Simulation summary

Q: What does r2SCAN give for KGaGeAs₂ (P6₃mc)?
A: The formation energy is -0.44 eV per atom.

Q: What does PBE give for Se (P-3m1)?
A: The formation energy is 0.17 eV per atom.
Measurements on Se (amorphous) find a formation enthalpy of 1.2 kcal/mol (298 K, glassy).

Task: estimate the PBE result for CsVF₃ (P6₃/mmc).
Answer: formation energy -2.62 eV per atom

Task: estimate the r2SCAN result for Na2OsSbO6 (P-1).
Answer: formation energy -1.56 eV per atom

Task: estimate the r2SCAN result for LuAuSi (P-6m2).
Answer: formation energy -0.80 eV per atom

Task: estimate the rev-vdW-DF2 result for NaSn₂P₂ (R-3m).
Answer: formation energy -0.26 eV per atom

Q: What does PBE give for Na₂LiBN₂ (P4₂/mnm)?
A: The formation energy is -0.54 eV per atom.

Q: What does r2SCAN give for Fe₂Se₅ (Cmm2)?
A: The formation energy is -0.17 eV per atom.

Task: estimate the r2SCAN result for Li7Pd (Fm-3m).
Answer: formation energy -0.09 eV per atom

Task: estimate the r2SCAN result for LuO(OH) (Pmn2₁).
Answer: formation energy -2.81 eV per atom

Q: What does PBE+U give for Ba₅Mn₂O₉ (Imm2)?
A: The formation energy is -2.50 eV per atom.

Task: estimate the r2SCAN+rVV10 result for LiPbBr₃ (Pnma).
Answer: formation energy -1.30 eV per atom